[r²SCAN+U] Sr2FeSbO6 (P21/c, monoclinic), temperature: 300 (remark: without scattering by spins): lattice thermal conductivity in its best direction at 300 K by the Boltzmann equation in r2SCAN+U = 3.38 W/(m K), mean lattice thermal conductivity with one isotope of each element at 300 K by the Boltzmann equation in r2SCAN+U = 2.96 W/(m K), lattice thermal conductivity along a at 300 K by the Boltzmann equation in r2SCAN+U = 2.93 W/(m K), lattice thermal conductivity along b at 300 K by the Boltzmann equation in r2SCAN+U = 3.38 W/(m K), lattice thermal conductivity along c at 300 K by the Boltzmann equation in r2SCAN+U = 2.56 W/(m K)
[r²SCAN+U+rVV10] VB2O4 (P21/c, monoclinic), temperature: 300, grain: 50 (remark: without scattering by spins): lattice thermal conductivity in its best direction at 300 K by the Boltzmann equation in r2SCAN+U = 9.77 W/(m K), mean lattice thermal conductivity with one isotope of each element at 300 K by the Boltzmann equation in r2SCAN+U = 7.84 W/(m K), lattice thermal conductivity along a at 300 K by the Boltzmann equation in r2SCAN+U = 6.93 W/(m K), lattice thermal conductivity along b at 300 K by the Boltzmann equation in r2SCAN+U = 9.77 W/(m K), lattice thermal conductivity along c at 300 K by the Boltzmann equation in r2SCAN+U = 6.50 W/(m K)
[r²SCAN+U] trirutile Cr2MoO6, temperature: 300 (remark: without scattering by spins): lattice thermal conductivity in its best direction at 300 K by the Boltzmann equation in r2SCAN+U = 24.90 W/(m K), mean lattice thermal conductivity with one isotope of each element at 300 K by the Boltzmann equation in r2SCAN+U = 23.96 W/(m K), lattice thermal conductivity along a at 300 K by the Boltzmann equation in r2SCAN+U = 22.47 W/(m K), lattice thermal conductivity along b at 300 K by the Boltzmann equation in r2SCAN+U = 22.47 W/(m K), lattice thermal conductivity along c at 300 K by the Boltzmann equation in r2SCAN+U = 24.90 W/(m K)
[r²SCAN+U] copper titanium oxide CuTi2O5 (C2/c, monoclinic), temperature: 300, grain: 1 (remark: without scattering by spins): lattice thermal conductivity in its best direction at 300 K by the Boltzmann equation in r2SCAN+U = 6.70 W/(m K), mean lattice thermal conductivity with one isotope of each element at 300 K by the Boltzmann equation in r2SCAN+U = 5.45 W/(m K), lattice thermal conductivity along a at 300 K by the Boltzmann equation in r2SCAN+U = 5.07 W/(m K), lattice thermal conductivity along b at 300 K by the Boltzmann equation in r2SCAN+U = 4.84 W/(m K), lattice thermal conductivity along c at 300 K by the Boltzmann equation in r2SCAN+U = 6.69 W/(m K)